First-principles data

crystal & space group & system & functional & remark & result \\
\hline
Cu & Fm-3m & freestanding (111) thin film (t = 0.41 nm), conduction along [10-1] at 300 K, 2 atomic planes thick & PBEsol on rescaled r2SCAN geometries & not checked against measurements & ballistic conductance per width 7.00 G₀/nm; ballistic conductance per cross-sectional area 1.32 ×10¹⁵ S/m²; ratio to the bulk's ballistic conductance per area 1.11; ratio to the bulk's conductivity (at the same constant relaxation time) 1.08 \\
RuAl & Pm-3m & freestanding (110) thin film (t = 1.05 nm), 5 atomic planes, ordered array of 7.9 F adatoms per nm² on the upper surface, at 300 K, current flow in the [1-10] direction & DFT (r2SCAN) & not checked against measurements; magnetic here, unlike the bulk, perhaps spuriously; functionals differ widely on its moments & ballistic conductance per width 10.0 G₀/nm; ballistic conductance per cross-sectional area 0.736 ×10¹⁵ S/m²; ratio to the bulk's ballistic conductance per area 0.541; ratio to the bulk's conductivity (at the same constant relaxation time) 0.357; share of the ballistic conductance in the majority spin channel 41 %; ratio to the clean film's ballistic conductance (along the same crystal direction) 0.804 \\